Br4CsF2KV in I-4m2
functional: hybrid DFT (HSE06)
E_form: -2.07 eV atom⁻¹

GeLiLuPd in F-43m
functional: HSEsol
calculated direct band gap: 1.134 eV
mh* (harmonic average over directions): 0.188 m_e

CaMg2Hg3O6 in C2/m
functional: MACE-MPA-0 (machine-learned potential)
average volume per atom: 15.2 A^3/atom

Ag3AlGa2S6 in P31c, +0.8% [11-20] uniaxial strain
functional: SG4
remark: doubtful
mh* (harmonic average over directions): 0.586 m_e